First-principles data

formula	space group	system	functional	result
CuCo8NbTi2	Pmm2	biaxially strained by +2% in the (001) plane	GGA-PBEsol	mean density of states in a window of roughly ±0.4 eV centred on EF 1.391 states/eV per atom; E_strained − E_unstrained 10.13 meV per atom; average in-plane stress (σxx + σyy)/2 (tensile > 0) 6.862 GPa
Mg2VO4	Fd-3m	spins ferromagnetic	PBE+U	magnetic moment 0.1 μ_B/atom